monoclinic O₂Zr, Ga–vacancy complex (Ga_{Zr}–V_{O}), charge -2, spin 1/2, on the O site with 3 Zr at a mean 2.09 Å, about C1 symmetry, nucleus: O with 3 Zr at 2.04 to 2.18 Å, 3.82 Å from the atom with the most spin by r²SCAN on HSE06 geometries (remark: in a test radical the isotropic part was over 25% off the all-electron value) => isotropic hyperfine parameter a for ¹⁷O -6.37 MHz, anisotropic ¹⁷O hyperfine coupling constant b (A∥ = a + 2b) -0.84 MHz
monoclinic HfO₂, N–Li complex (N_{O}–Liᵢ), charge +1, spin 1/2, on the O site with 3 Hf at a mean 2.08 Å, about C1 symmetry, nucleus: O with 3 Hf at 2.03 to 2.16 Å, 2.86 Å from the atom with the most spin by DD-PBE0 on HSE06 geometries (remark: this charge is never the stable one) => isotropic hyperfine parameter a for ¹⁷O -7.84 MHz, anisotropic ¹⁷O hyperfine coupling constant b (A∥ = a + 2b) -3.97 MHz, ¹⁷O quadrupolar coupling constant CQ 0.85 MHz, spin density integrated over the atom's Voronoi cell 0.022 electrons
corundum (Al₂O₃), C–vacancy complex (C_{Al}–V_{Al}), charge +1, spin 3/2, about C1 symmetry, nucleus: O with 3 Al at 1.87 to 1.94 Å, 9.38 Å from the atom with the most spin, mean of 2 alike by hybrid DFT (HSE06) (remark: a state with opposed spins is lower; the ground state is unsure) => isotropic hyperfine parameter a for ¹⁷O -16.3 MHz, anisotropic ¹⁷O hyperfine coupling constant b (A∥ = a + 2b) -40.3 MHz, ¹⁷O quadrupolar coupling constant CQ -13.1 MHz, ηQ 0.20, spin density integrated over the atom's Voronoi cell 0.779 electrons, s-orbital spin population in the atom's PAW sphere 0.012 electrons
ordered Hf₀.₅Zr₀.₅O₂ (Pc), C–La complex (C_{O}–La_{Zr}), polar orthorhombic phase, Hf and Zr in alternate (001) planes, charge 0, spin 1/2, on the O site with 1 Hf and 2 Zr at a mean 2.11 Å, about C1 symmetry, nucleus: O with 2 Hf at 2.05 to 2.15 Å and 1 Zr at 2.14 Å, 2.86 Å from the atom with the most spin by PBEsol on HSE06 geometries => isotropic hyperfine parameter a for ¹⁷O -8.64 MHz, anisotropic ¹⁷O hyperfine coupling constant b (A∥ = a + 2b) -3.28 MHz, ¹⁷O quadrupolar coupling constant CQ 1.87 MHz, spin density integrated over the atom's Voronoi cell 0.024 electrons
beta-Ga₂O₃ (C2/m), Mg–Zn complex (Mg_{Ga}–Zn_{Ga}), charge -1, spin 1/2, on the Ga site with 4 O at a mean 1.84 Å and the Ga site with 6 O at a mean 2.00 Å, about C1 symmetry, nucleus: O with 1 Ga at 1.88 Å, 1 Zn at 1.99 Å and 1 Mg at 2.07 Å, with the most spin by PBEsol on HSE06 geometries => isotropic hyperfine parameter a for ¹⁷O -27.8 MHz, anisotropic ¹⁷O hyperfine coupling constant b (A∥ = a + 2b) -84.5 MHz, ¹⁷O quadrupolar coupling constant CQ -6.46 MHz, spin density integrated over the atom's Voronoi cell 0.557 electrons